Simulation summary

formula & space group & functional & result & experiment \\
\hline
orthorhombic WO$_2$ & - & DFT (r2SCAN) & theoretical density 11.00 g cm⁻³; energy above the convex hull of competing phases -5 meV atom⁻¹; cohesive energy E$_c$ 6.65 eV per atom & WO2 (P21/c): cohesive energy 6.71 eV per atom (heats of formation); WO2 (monoclinic, P21/c): density 10.8 g/cm³ (298 K) \\
In$_{15}$IrMo$_8$O$_{48}$ & Fmm2 & r2SCANh & theoretical density 6.59 g cm⁻³ & - \\
Tm$_2$ZrNi$_2$ & C2/m & DFT (r2SCAN) & theoretical density 8.98 g cm⁻³; energy above the convex hull of competing phases 26 meV atom⁻¹; DOS at the Fermi level 0.78 per eV per atom & - \\
LiTi$_2$N$_3$ & P$\bar{3}$m1 & DFT (r2SCAN) & theoretical density 4.17 g cm⁻³; cohesive energy E$_c$ 5.82 eV per atom & - \\
Hg(OH)F & P2$_1$2$_1$2$_1$ & r2SCAN+rVV10 & theoretical density 7.93 g cm⁻³; energy above the convex hull of competing phases -13 meV atom⁻¹; cohesive energy E$_c$ 2.87 eV per atom & - \\
Na$_8$HfGe$_4$Se$_{12}$ & P2 & DFT (r2SCAN) & theoretical density 4.15 g cm⁻³; energy above the convex hull of competing phases 32 meV atom⁻¹; cohesive energy E$_c$ 3.45 eV per atom & - \\
BaPd2P2 & P4/mmm & DFT (r2SCAN) & theoretical density 6.53 g cm⁻³; energy above the convex hull of competing phases -6 meV atom⁻¹; cohesive energy E$_c$ 4.31 eV per atom; DOS at the Fermi level 0.20 per eV per atom & - \\
Co$_{21}$Cu$_6$Al$_{25}$Ge$_2$ & Pmmm & DFT (r2SCAN) & theoretical density 6.37 g cm⁻³; energy above the convex hull of competing phases 30 meV atom⁻¹; cohesive energy E$_c$ 4.51 eV per atom; DOS at the Fermi level 0.30 per eV per atom & - \\